[transition-state theory with Eckart tunneling on PW6B95-D3(BJ)//ωB97X-D3(BJ)] vapor-phase SiCl₂ insertion into a bond of TiCl₄ producing Ti(SiCl₃)Cl₃ (remark: the same calculation in ωB97M-V missed its lab check on rates; a lower saddle may exist; overstated, as the saddle lies below the reactants; may be far slower at low pressure): log₁₀[k∞(100 °C)/(cm³ molec⁻¹ s⁻¹)] = -12.6, log₁₀[k∞(200 °C)/(cm³ molec⁻¹ s⁻¹)] = -13.0, log₁₀[k∞(300 °C)/(cm³ molec⁻¹ s⁻¹)] = -13.2, log₁₀[k∞(400 °C)/(cm³ molec⁻¹ s⁻¹)] = -13.3
[RPBE//rev-vdW-DF2] Ta((CH3)3CN)(CH3NCH2)(N(CH3)2)2 adsorbed on Si-terminated TaSi2(10-12) (remark: the same calculation in rev-vdW-DF2 missed its lab check): reaction energy to form it from solid tantalum and gaseous CH₄, NH₃ and H₂ = 10.36 eV
[ωB97M-V/SMD//B3LYP-D4] aqueous oxidation of the Ge-H bond of GeH(GeH3)2-H (a cluster model of germanium) by peracetic acid with HF, one-step oxidation by 1 molar preassociated etchant with 3 added explicit waters (remark: this method missed its lab check; probably too high, as this functional overestimates saddles with a long O-O bond): electronic energy of the transition state relative to the separated reactants (Ge-O forms, H-O forms, Ge-H breaks and O-O breaks) = 78.0 kJ/mol
[one-shot HSE06 on r2SCAN+rVV10 orbitals and geometries] free-standing (010) slab of polar orthorhombic (Pca21) HfO₂ with 6 cation layers, polar c axis, 1 NH substituting for O per face in a 26 Å² surface cell (remark: not checked against measurements; sensitive to the arrangement of H): Δ(E_vac − E_VBM) relative to the bare film (bulk VBM, mean of the two faces) = -0.84 eV
[HSE06] Si, Pt-C pair (Pt_Si–Cᵢ), charge -1, spin 1/2, about Cs symmetry, nucleus: Si with 1 C at 1.81 Å and 3 Si at 2.34 to 2.42 Å, 1.81 Å from the atom with the most spin (remark: the isotropic part lacks core polarization): ²⁹Si HFC Axx (principal value of smallest magnitude) = 32.3 MHz, ²⁹Si principal hyperfine coupling constant (intermediate in magnitude) = 34.6 MHz, silicon-29 hyperfine interaction along the principal axis of strongest coupling = 34.7 MHz
[ωB97M-V/C-PCM//B3LYP-D4 with no outer waters and a literature proton hydration energy] aqueous equilibrium [Sc(H2O)7]³⁺ ⇌ [Sc(OH)(H2O)5]²⁺ + H2O + H⁺ (remark: the same calculation in ωB97M-V/SMD missed its lab check): acid dissociation constant (pKa) at 25 °C = -9.4
[B2GP-PLYP-D3(BJ)//ωB97X-D3(BJ)] gaseous V(CF3)Cl3, name: trichloro(trifluoromethyl)vanadium (remark: not checked against measurements): vertical IE = 8.87 eV, AIE = 8.74 eV, vertical electron affinity = 3.33 eV, electron affinity (adiabatic) = 3.88 eV, VDE of the anion = 4.36 eV
[r2SCAN + dilute-defect thermodynamics] intermetallic Ni₂Al₃ in P3̄m1, Al-rich by 0.2 at.% (remark: this method missed its lab check on diffusion in compounds): Ea,eff for V_Al-mediated diffusion along [001] at 300 °C (formation + migration) = 4.28 eV, Ea,eff for V_Ni-mediated diffusion along [001] at 300 °C (formation + migration) = 3.20 eV
[r2SCAN on r2SCAN+rVV10 geometries] bare C54-TiSi2(001), intact adsorbed hexafluoroacetylacetone (enol), coverage 0.64 per nm² (remark: the thin slab distorts; the surface is metastable, as it has a lower form): surface work function in the presence of the adsorbate = 3.91 eV
[r2SCAN+rVV10] ZrCl4 adsorbed on fluorinated bixbyite In2O3(111), with 3.4 bridging F per nm², coverage 0.56 per nm², intact (remark: a bond of the surface opens): Q_Bader(adsorbate), net = 0.03 e, vacuum-level change caused by the adsorbate = 0.60 eV
[r2SCAN+rVV10 with HSE06 band edges] 2H-MoS₂, Mo-site Hf (Hf_Mo), under the most favourable growth conditions for the dopant, Δμ_Hf = -2.44 eV and Δμ_Mo = 0 eV relative to the elemental phases (remark: the defect may not keep this charge in a larger cell; not checked against measurements): defect formation energy ΔHD,q (q = +1, EF = EV) = 2.39 eV
[harmonic transition-state theory on rev-vdW-DF2] surface reaction CH₂CCH(ads) + O(ads) → CH₂CC(ads) + OH(ads) on Ir(211) (remark: this method missed its lab check on barriers): log10 k_fwd (s⁻¹ per site, unit coverages) at 200 °C = -4.6, log10 k_fwd (s⁻¹ per site, unit coverages) at 300 °C = -1.5, log10 k_fwd (s⁻¹ per site, unit coverages) at 400 °C = 0.7, log10 of the reverse rate constant in s⁻¹ at 300 °C, per site at unit coverages = -2.9
[r2SCAN+rVV10] polar orthorhombic Hf₀.₅Zr₀.₅O₂(001) thin film (space group Pca2_1) with silicon-terminated CoSi₂(001) top and bottom electrodes shorted together, 10 cation planes thick, ordered alloy, fluorite-type CoSi2 strained to fit the film, abrupt single-domain model, polarization counted from cubic fluorite, planes counted from the interface that the polarization points away from (remark: not checked against measurements; the electrode is strained by up to 5.1%): average cation Bader charge in cation layer 1 = 2.59 e, average cation Bader charge in cation layer 2 = 2.67 e, average cation Bader charge in cation layer 3 = 2.67 e, average cation Bader charge in cation layer 4 = 2.67 e, average cation Bader charge in cation layer 5 = 2.67 e, average cation Bader charge in cation layer 6 = 2.67 e
[scalar-relativistic r2SCAN] zinc–lutetium neutral-atom pair in isolation, different orbitals for different spins, lowest state found: net number of unpaired electrons at 0.8 Å = 3, net number of unpaired electrons at 0.9 Å = 3, net number of unpaired electrons at 1 Å = 3, net number of unpaired electrons at 1.1 Å = 3, net number of unpaired electrons at 1.2 Å = 3, net number of unpaired electrons at 1.3 Å = 3
[PBE0-D3(BJ)//ωB97X-D3(BJ)] gaseous Ti(OMe), name: methoxotitanium (remark: not checked against measurements; a ground state's spin is unsure): vertical IE = 6.27 eV, AIE = 6.11 eV, vertical electron affinity = 0.55 eV, electron affinity (adiabatic) = 0.61 eV
[transition-state theory on rev-vdW-DF2//r2SCAN+rVV10] amorphous Al2O3 with 7.2 OH per nm², reaction [C6H4N3]* + Mo(CO)6 → [C6H4N3]Mo(CO)5* + CO at a full inhibitor layer of benzotriazole (bound by benzotriazole + OH* → C6H4N3* + H2O; 3.6 per nm²), 1.11 nm² cell, gas at 10 Pa (remark: not checked against measurements; one patch of a glass that a learned potential made; the slab has a lower form; with estimated vibrations): Arrhenius activation energy Ea with the adsorbed state as initial state, T = 250 °C = 1.87 eV, base-10 logarithm of the unimolecular rate constant from the adsorbed state in s⁻¹ at 250 °C = -5.7, base-10 logarithm of the reverse rate coefficient in s⁻¹ at 250 °C = 4.4, log10 of the reactive sticking probability at 250 °C = -18.6
[ωB97M-V without VV10//ωB97X-D3(BJ)] gaseous Si(O)H(OH), name: hydrido(hydroxo)oxosilicon (remark: not checked against measurements): static electronic polarizability (αxx + αyy + αzz)/3 = 4.79 Å3
[transition-state theory on r2SCAN+rVV10] clean molybdenum (110) surface, reaction Mo(NMe2)4 → C8H23MoN4* + H* (by C-H scission; Mo(NMe2)4 = tetrakis(dimethylamido)molybdenum) at a full inhibitor layer of butanethiol (bound by BuSH → C4H9S* + ½ H2; 5.9 per nm²), at a gas pressure of 10 Pa, in a 1.54 nm² simulation cell (remark: not checked against measurements; a structure isn't fully relaxed; from a constrained structure, not a true saddle; its electronic state is in doubt; the final products' energy is unknown; the inhibitors move aside, over an unknown barrier; with estimated vibrations): log10(net TOF / s⁻¹) at 150 °C, without competing reactions = -78.9, log10(net TOF / s⁻¹) at 250 °C, without competing reactions = -64.9, log10(net TOF / s⁻¹) at 350 °C, without competing reactions = -55.3
[transition-state theory on rev-vdW-DF2//r2SCAN+rVV10] clean copper (111) surface, reaction HfCl4 → HfCl3* + Cl* at a full inhibitor layer of butylphosphonic acid (bound by BuPO3H2 → PC4H10O3* + ½ H2; 5.4 per nm²), less one molecule per cell,, at a gas pressure of 10 Pa, in a 1.48 nm² simulation cell (remark: not checked against measurements; from a constrained structure, not a true saddle; the inhibitors move aside, over an unknown barrier; the reference layer relaxed to a lower form; the top may be a constrained point on the way into the layer; with estimated vibrations): Arrhenius activation energy Ea with the adsorbed state as initial state, T = 250 °C = 0.94 eV, base-10 logarithm of the unimolecular rate constant from the adsorbed state in s⁻¹ at 250 °C = 3.0, base-10 logarithm of the reverse rate coefficient in s⁻¹ at 250 °C = -7.7, log10 of the reactive sticking probability at 250 °C = -12.1
[r2SCAN-D4//ωB97X-D3(BJ)] gas-phase dissociative ionization e⁻ + TaCl4(NMe2) → TaCl4⁺ + NMe2 + 2 e⁻ (remark: not checked against measurements): 0 K thermochemical threshold energy = 10.16 eV
[ωB97M-V//ωB97X-D3(BJ)] gas-phase reaction Hf(CH3)2Cp2 + Si(OH)2(OSiH3)2 → Hf(OSi(OH)(OSiH3)2)(CH3)Cp2 + CH4, second reactant: a molecular model of a geminal silanol; surface modeled: silica (remark: not checked against measurements): activation enthalpy ΔH‡ at 298 K for the singlet pathway from isolated reactants = 1.7 kJ mol⁻¹
[r2SCAN+rVV10] lead atom replacing indium in a free-standing InSe monolayer (remark: such values missed their lab check): transition level ε(1+/0) measured from the VBM = 1.05 eV, donor ionization energy (1+/0) = 1.03 eV, (+1/0) charge transition level relative to the vacuum level = -5.22 eV, acceptor ionization energy (0/1-) = 1.69 eV, transition level ε(0/1-) measured down from the CBM = 0.38 eV, (0/-1) charge transition level relative to the vacuum level = -4.58 eV
[TASK] arsenic dangling bond (backed by two gallium atoms and one indium atom) with added fluorine near the interface of In₀.₅Ga₀.₅As(110) with Al₂O₃, 1.0 Å into In₀.₅Ga₀.₅As from interface 2, bottom In₀.₅Ga₀.₅As (110) face / Al₂O₃ (remark: one site in one model; a metastable level in HSE06; a lower structure may be missing; the passivant also bonds to other atoms; the passivant doesn't stay bonded at the defect; the defect moves or rebonds away from this site; its depth differs with its charge; the same calculation in HSE06 missed its lab check): 0/-1 CTL relative to the In₀.₅Ga₀.₅As VBM = 0.15 eV
[r²SCAN] 4H-SiC, Fe interstitial (Feᵢ), total magnetic moment 2 μB for q = +2 and 3 μB for q = +1, metastable configuration at q = +2 (remark: a lower electronic state was found; such energies were too low in their lab check): vertical emission energy for recombination of a conduction band electron with the defect in charge state +2 = 2.14 eV, vertical optical ionization energy, hole to the valence band, initial charge state +2 = 0.46 eV